NaBr(100)/KMnF<sub>3</sub>(100) heterostructure by r²SCAN+rVV10 with HSE06 band edges → valence offset (film less substrate) 0.113 eV, conduction offset (film less substrate) 0.374 eV
Na<sub>2</sub>O(111)/Th<sub>3</sub>N<sub>4</sub>(0001) heterostructure by r²SCAN+rVV10 with HSE06 band edges → valence offset (film less substrate) -1.78 eV, conduction offset (film less substrate) -0.421 eV
SrHfO<sub>3</sub>(101)/Ge(100) heterostructure, lattice match 3 by r²SCAN+rVV10 with HSE06 band edges → valence offset (film less substrate) -3.99 eV, conduction offset (film less substrate) 1.09 eV [lab value: the interface of SrHfO3 with Ge: valence band offset 3.27 eV (Ge's edge is the higher)]
P42/mnm TiO2(100) on P42/mnm NiF2(100) by r²SCAN+rVV10 with HSE06 band edges → valence offset (film less substrate) 0.627 eV, conduction offset (film less substrate) -1.99 eV
I41/a HfGeO4(001) on Fm-3m CaO(100) by r²SCAN+rVV10 with HSE06 band edges → valence offset (film less substrate) -3.02 eV, conduction offset (film less substrate) -2.09 eV
MgF<sub>2</sub>(110)/CsF(110) heterostructure, lattice match 3 by r²SCAN+rVV10 with HSE06 band edges → valence offset (film less substrate) -2.14 eV, conduction offset (film less substrate) 0.149 eV
RuP<sub>2</sub>(101)/BaZrN<sub>2</sub>(001) heterostructure by r²SCAN+rVV10 with HSE06 band edges → valence offset (film less substrate) -0.243 eV, conduction offset (film less substrate) -1.18 eV
CaS(100)/TbN(100) heterostructure by r²SCAN+rVV10 with HSE06 band edges (remark: 4f levels left out) → valence offset (film less substrate) -1.61 eV, conduction offset (film less substrate) 1.06 eV
Sr<sub>2</sub>NBr(0001)/MoSe<sub>2</sub>(0001) heterostructure by r²SCAN+rVV10 with HSE06 band edges → valence offset (film less substrate) -0.484 eV, conduction offset (film less substrate) 0.993 eV
KCl(100)/BaCeO<sub>3</sub>(010) heterostructure by r²SCAN+rVV10 with HSE06 band edges → valence offset (film less substrate) -1.41 eV, conduction offset (film less substrate) 1.29 eV
P-4m2 CdZnTe2(100) [zincblende (110)] on Cmc21 Sr2Nb2O7(010) by r²SCAN+rVV10 with HSE06 band edges → valence offset (film less substrate) 2.60 eV, conduction offset (film less substrate) 0.0747 eV
SnO<sub>2</sub>(110)/CsPbF<sub>3</sub>(110) heterostructure, lattice match 2 by r²SCAN+rVV10 with HSE06 band edges → valence offset (film less substrate) -2.43 eV, conduction offset (film less substrate) -2.34 eV